At the LDA level, Bi2O6Sn (P312) (compare: mixture) shows a volume in LDA of 13.96 Å³ per atom and a formation energy in LDA of -1.477 eV per atom.
According to r²SCAN, a (221)-oriented AlW3 surface (Pm-3n) has a work function of 4.28 eV.
According to r²SCAN, BCo2Si (P21) has a mass that the first step takes up as S of 61.4 %.
According to HSE06, AcNbO4 (P2/c) has a computed band gap of 5.03 eV.
At the r²SCAN level, C3Ti2W2 (R-3m) shows a density of 10.71 g/cm³, an energy above competing phases of 15 meV/atom, a cohesive energy of 7.50 eV/atom and a states at Fermi level of 0.37 per eV per atom.
According to r²SCAN, MoN2Sc (Fd-3m) (without spin polarization) has a volume of 10.4 Å³/atom.
At the r²SCAN level, K2Si8Sr3 (P1) (without spin polarization) shows a volume of 29.8 Å³/atom.
According to G0W0 from r²SCAN (with r²SCAN's spin-orbit coupling added), AcAs (Fm-3m) has a computed least direct gap by G0W0 with spin-orbit coupling of 0.51 eV and a computed excess of the least direct gap over the band gap by G0W0 with spin-orbit coupling of 0.15 eV.
According to r²SCANh, Ga2O5Ti (Cmcm) has a volume of 11.0 Å³/atom.
At the r²SCAN level, CCa3Se (P-3m1) shows a density of 2.42 g/cm³, an energy above competing phases of 121 meV/atom, a cohesive energy of 4.18 eV/atom and a states at Fermi level of 0.27 per eV per atom.
According to r²SCAN+rVV10, CuO5SbZr (P21/c) has a computed least direct gap of 1.71 eV.
According to r²SCAN+U, Zn3VO5 (P21) (remark: the magnetic order is undecided) has a largest atomic moment of 0.75 μB, a magnetisation of 0.00 T and a lead of parallel spins over the best other order of 0.0 meV per magnetic atom.
According to r²SCAN, AlSi (Cmmm) has a formation energy of 0.10 eV/atom.
At the PET-MAD, harmonic, on a structure that the potential relaxed and DFT didn't level, La3MoAs5 (P21/c) shows a lowest optical phonon at Γ (negative if imaginary) by a learned potential of 11 cm⁻¹, a highest phonon at Γ without the LO shift by a learned potential of 312 cm⁻¹, a lowest phonon among the waves that double the cell (negative if imaginary) by a learned potential of 4 cm⁻¹, a most imaginary phonon (negative, or 0 if there is none) by a learned potential of 0 cm⁻¹, a top of the phonon spectrum by a learned potential of 312 cm⁻¹ and a mean phonon frequency by a learned potential of 140 cm⁻¹.
At the r²SCAN level, Ag2FO (Pnna) shows a computed band gap of 0.00 eV.
At the r²SCAN level, CsBaAs (F-43m) shows a density of 4.27 g/cm³, an energy above competing phases of 173 meV/atom and a cohesive energy of 2.69 eV/atom.